{"compound": "N2O adsorbed on the Mo(110) surface with 2.3 preadsorbed EtCp ligands per nm²", "system": "1.75 nm² surface supercell", "method": "rev-vdW-DF2", "remark": "this method missed its lab check on clean surfaces; an adsorbed state may be short-lived; it may split as it lands", "adsorption energy (negative if bound) [eV]": -3.17}
{"compound": "N2H4 on clean monoclinic HfO2(001)", "system": "non-dissociative adsorption, θ = 0.95 nm⁻²", "method": "ωB97M-V//r2SCAN+rVV10", "remark": "the surface is metastable, as it has a lower form", "adsorption energy (negative if bound) [eV]": -2.11}